DFT results

Compound & Space group & Case & Functional & Result \\
\hline
Na$_4$CdP$_2$ & R$\bar{3}$m, no. 166 & - & r²SCAN+rVV10 with independent particles and HSE06's gap, at long wavelengths & Δn(ω→0) in the IPA 0.616; zero-frequency IPA refractive index n(0) 2.41 \\
YCu2Zn3 & P6/mmm & element: Y & a learned potential, harmonic, on a structure that the potential relaxed and DFT didn't & minimum optical mode frequency at Γ from a machine-learning force field (MLFF, imaginary modes negative) 78 1/cm; ML-potential frequency of the top Gamma-point phonon excluding the LO shift 267 1/cm; lowest vibrational wavenumber among modes that double the unit cell (machine-learned force field, negative when imaginary) 71 1/cm; wavenumber of the largest imaginary mode from a machine-learned force field (written as negative, 0 if absent) 0 1/cm; maximum phonon frequency (machine-learning potential) 287 1/cm; mean phonon frequency ⟨ω⟩ (MLIP) 144 1/cm \\
CsPbSF & Pmn21 & - & r2SCAN & total magnetic moment per atom 0.0 μB per atom \\
disodium cyanamide (Na$_2$CN$_2$) & C2/m, no. 12 & temperature: 300 & Boltzmann equation in PET-MAD (on a structure that the potential relaxed and DFT didn't) & MLIP-BTE mean free path Λ$_{50}$ at 50% thermal conductivity accumulation at 300 K 6.3 nm \\
LiBaHfO2N & Cmcm & - & r²SCAN+rVV10 & cell volume per atom 13 Å3/atom \\
Na$_4$BiGaO$_6$ & C2, no. 5 & - & HSE06 & E$_f$ -1.5 eV atom⁻¹ \\
BaSn$_4$Te$_5$ & I4/m, no. 87 & - & r²SCAN+rVV10 & E$_f$ -0.6 eV atom⁻¹ \\
LaAgO$_2$ & R$\bar{3}$m, no. 166 & - & HSE06 & calculated band gap E$_g$ 3.0 eV \\
K$_2$TlBi$_2$ & Pnma, no. 62 & - & r²SCAN+rVV10 & cell volume per atom 39 Å3/atom \\
Li$_4$HgP$_2$ & R3m, no. 160 & - & a learned potential, quasi-harmonic to first order, on a structure that the potential relaxed and DFT didn't & mean linear thermal expansivity at 300 K calculated with a machine-learned force field (MLFF) 26.8 10⁻⁶/K; thermodynamic Grüneisen parameter at 300 K computed with a machine-learned interatomic potential 1.73; MLIP-predicted isochoric thermal pressure coefficient at 300 K 4.05 MPa/K; linear thermal expansion coefficient along the a axis at 300 K from a machine-learning potential 26.8 10⁻⁶/K; coefficient of thermal expansion in the b direction at 300 K calculated with a machine learning interatomic potential 26.8 10⁻⁶/K; axial thermal expansivity (1/c)(dc/dT) at 300 K from an ML potential 26.7 10⁻⁶/K \\
CsSnI$_2$Cl & Pnma, no. 62 & - & r²SCAN+rVV10 & electron effective mass m* 0.71 m0 \\
cubic perovskite cesium lead chloride & - & - & r²SCAN+rVV10 & total magnetic moment per atom 0.0 μB per atom \\
BaZnAsH & P$\bar{3}$m1, no. 164 & - & HSE06+D3 & calculated min. direct gap 1.52 eV; density 5.83 g/cm3 \\
ThRhSi3 & I4mm & - & PBEsol with the coupling to phonons & electronic specific heat coefficient γ 5.62 mJ/(mol K²) \\
TiAu$_2$Zn & Fm$\bar{3}$m, no. 225 & - & r2SCAN & total magnetic moment per atom 0.0 μB per atom \\
beta-BiI & C2/m & - & r²SCAN+rVV10 & frequency of the lowest-lying optic mode at the zone centre 22 1/cm; maximum zone-center phonon frequency with LO-TO splitting 136 1/cm; mean wavenumber of the polar vibrational modes 63 1/cm \\
YHfF$_7$ & P2$_1$, no. 4 & - & DD-r²SCANH with spin-orbit coupling & calculated band gap E$_g$ 12.8 eV \\
InAlP$_2$S$_8$ & P222, no. 16 & - & rev-vdW-DF2 & density 2.38 g/cm3; energy above the convex hull of competing phases 69 meV atom⁻¹ \\
InBr & Cmcm & - & r2SCAN & electron effective mass m* 0.25 m0 \\
Li$_2$PdP$_2$ & I4$_1$/amd, no. 141 & - & PBEsol & density 4.40 g/cm3; Fermi-level density of states 0.20 per eV per atom \\
Ni2HgIn9 & P6/mmm & - & r2SCAN & total magnetic moment per atom 0.0 μB per atom \\
NaYRuH$_6$ & F$\bar{4}$3m, no. 216 & - & r2SCAN & E$_f$ -0.6 eV atom⁻¹ \\
Ba$_3$BiN & R3m, no. 160 & element: Ba & PBEsol, harmonic & single-axis r.m.s. vibration amplitude of barium at 298 K calculated with the PBEsol functional 0.163 angstrom \\
In3AsTe2Br2 & P3m1 & - & HSE06 & calculated min. direct gap 1.28 eV \\